First-principles data

ZrV₂WN₂ in P2₁/m; HSE12s; D(E) averaged from about 0.4 eV below to about 0.4 eV above EF 0.354 states/eV per atom
MoFeGa in Imm2, spins up-up-down; HSE06 hybrid DFT (remark: doubtful: it relaxed to a cell whose proportions differ from the given one's by over 8%); D(E) averaged from about 0.4 eV below to about 0.4 eV above EF 0.375 states/eV per atom; spin polarization ratio near the Fermi energy -6.45 %; largest on-site spin moment 2.938 Bohr magnetons; relative energy ΔE (FM start = 0) -97.73 meV per Fe atom